DFT results

* GaAlN2 (space group P4/mmm): PET-OMat-S (machine-learned potential) G_H 161.2 GPa, E_VRH 385.9 GPa, single-crystal elastic constant C11 480.1 GPa, single-crystal elastic constant C12 9.12 GPa, single-crystal elastic constant C13 149.3 GPa, single-crystal elastic constant C33 336.9 GPa
* PtNiSi2 (space group Pmn2_1), -0.75% [010] uniaxial strain: MACE-MPA-0 (machine-learned potential) average volume per atom 13.8 Å³/atom